| compound | space group | functional | result |
|---|---|---|---|
| Ba3Zr2TiO9 | P-3m1 | r2SCAN meta-GGA | dNN(Ti–O) 1.99 Å; dNN(Zr–O) 2.09 Å; dNN(Ba–O) 2.90 Å |
| BBaBiO4 | Pnma | r2SCAN meta-GGA | dNN(B–O) 1.37 Å; dNN(Bi–O) 2.00 Å; dNN(Ba–O) 2.70 Å |
| CrMo2O6V | R3 | r2SCAN+U | dNN(Cr–O) 1.98 Å; dNN(V–O) 1.99 Å; dNN(Mo–O) 2.11 Å |
| MnNaP | P4/nmm | r2SCAN meta-GGA | dNN(Mn–P) 2.46 Å; dNN(Na–P) 2.98 Å |
| C2FKO6Pb2 | P63/mmc | r2SCAN+rVV10 | dNN(C–O) 1.29 Å; dNN(Pb–F) 2.33 Å; dNN(K–O) 2.66 Å |
| O7RuY3 | C2221 | r2SCAN meta-GGA | dNN(Ru–O) 1.92 Å; dNN(Y–O) 2.20 Å |
| Sn2V | Fddd | r2SCAN meta-GGA | first-neighbor distance r(V–V) 2.77 Å; dNN(V–Sn) 2.81 Å |
| Pt2Se6Sn | C2/m | r2SCAN+rVV10 | dNN(Pt–Se) 2.50 Å; dNN(Sn–Se) 2.69 Å |
| Mg2Al3CrS8 | R-3m | r2SCAN meta-GGA | dNN(Mg–S) 2.41 Å; dNN(Al–S) 2.43 Å; dNN(Cr–S) 2.43 Å |
| Ba2BiO6Ta | R-3 | r2SCAN meta-GGA | dNN(Ta–O) 2.00 Å; dNN(Bi–O) 2.34 Å; dNN(Ba–O) 2.73 Å |
| Sr3AlHO4 | I4/mcm | r2SCAN meta-GGA | dNN(Al–O) 1.77 Å; dNN(Sr–O) 2.45 Å; dNN(Sr–H) 2.51 Å |
| C3Cr2V2 | C2/m | r2SCAN meta-GGA | dNN(Cr–C) 1.96 Å; dNN(V–C) 1.99 Å |
| NbS4Tl3 | I-43m | r2SCAN+rVV10 | dNN(Nb–S) 2.28 Å; dNN(Tl–S) 3.12 Å |
| BiCu3S4 | Pmn21 | r2SCAN meta-GGA | dNN(Cu–S) 2.25 Å; dNN(Bi–S) 2.64 Å |
| NbO3Sr | Pnma | r2SCAN meta-GGA | dNN(Nb–O) 2.03 Å; dNN(Sr–O) 2.65 Å |
| YWN3 | P21/m | r2SCAN meta-GGA | dNN(W–N) 1.82 Å; dNN(Y–N) 2.35 Å |